{"compound": "amorphous InGaZnO4", "system": "O atom (bonded to 2 In and 1 Ga; 3.75 Å from the defect) at interstitial H (charge -1; as H on metal; nearest metals Zn at 1.6 Å, Zn at 1.7 Å, Zn at 3.0 Å, Ga at 3.1 Å and Zn at 3.2 Å)", "method": "r2SCAN", "remark": "such values missed their lab check; a learned potential made the glass; usually not the lowest form at this charge", "¹⁷O QCC (C_Q) [MHz]": 3.95, "quadrupole asymmetry parameter η": 0.74}